DFT results

Task: estimate the LAK on r2SCAN geometries result for V-substituted SiGe (F-43m, 3.12% V occupancy on the Ge site, 7.3×10²⁰ cm⁻³) (ordered alloy, periodic array of neutral dopants, at the undoped r2SCAN lattice, no spin-orbit coupling) (remark: not checked against measurements).
Answer: mean energy of the majority-spin V d level in the valence band (above the valence band edge) -0.54 eV, bottom of the majority-spin V d level in the valence band (above the valence band edge) -1.26 eV, top of the majority-spin V d level in the valence band (above the valence band edge) -0.20 eV, filling of the majority-spin V d level in the valence band 99 % and share on V of the majority-spin V d level in the valence band 53 %